Calculated properties

Task: estimate the r²SCAN result for a Ga atom (bonded to 4 O at 1.80 to 1.89 Å) in low-density non-crystalline InGaZnO4 (mass density 4.75 g/cm³) (defect-free, quenched sample 6) (remark: such values missed their lab check; a learned potential made the glass).
Answer: nuclear quadrupole coupling constant C_Q of ⁷¹Ga -21.1 MHz and electric-field-gradient (EFG) asymmetry η 0.22